An O atom (of a hydroxyl; neighbours Zn at 1.94 Å (which has 4 O), In at 2.15 Å (5 O); H at 0.971 Å; 0.97 Å from the defect) at an O vacancy holding two H (charge +2; as one H on metal and a hydroxyl; the missing O was bonded to 1 In, 1 Ga and 2 Zn; nearest metals Ga at 1.8 Å, Zn at 2.1 Å, In at 2.5 Å, Zn at 2.9 Å and Zn at 3.5 Å) in non-crystalline In–Ga–Zn oxide with [In]:[Ga]:[Zn] = 4:2:3 was studied in HSE06 on r2SCAN geometries (remark: such values missed their lab check; a learned potential made the glass), where its electric quadrupole coupling constant C_Q of the O-17 nucleus equals -6.10 MHz and its asymmetry parameter η of the electric field gradient tensor equals 0.54. an isolated system of one neutral gallium atom and one neutral krypton atom (lowest-energy state found, ratio of the interatomic potential to the unscreened nuclear repulsion) was studied in scalar-relativistic r2SCAN (remark: not checked against measurements), where its screening function at r = 0.25 Å equals 0.176, its screening function at r = 0.3 Å equals 0.137, its screening function at r = 0.35 Å equals 0.106, its screening function at r = 0.4 Å equals 0.0848, its screening function at r = 0.45 Å equals 0.0683 and its screening function at r = 0.5 Å equals 0.0553. Within DFT-PBEsol, the band of the bend of OH bonded to three Al (the lower in wavenumber of 2 such; one mode per cell) on amorphous Al$_2$O$_3$ surface carrying 7.2 × 10¹⁴ OH/cm² (1.1 nm² surface cell) (remark: not checked against measurements; one small patch, and a learned potential made the glass; rough, from few k-points) is found to have an I$_{IR}$ per cell (in-plane, x + y) of 490 km/mol. A F–Zn defect pair ($\mathrm{F_{i}}$–$\mathrm{Zn_{Si}}$) in Si (silicon) (charge +1, spin 1, about Cs symmetry, nucleus: Si with 4 Si at 2.34 to 2.36 Å, 5.76 Å from the atom with the most spin) was studied in DD-PBE0 on HSE06 geometries (remark: the ground state is unsure; not fully relaxed; sensitive to the k-mesh; the isotropic part lacks core polarization), where its ²⁹Si a$_{iso}$ equals -2.97 MHz and its axial spin-dipolar term b of the ²⁹Si A-tensor (A∥ = a$_{iso}$ + 2b) equals -0.86 MHz.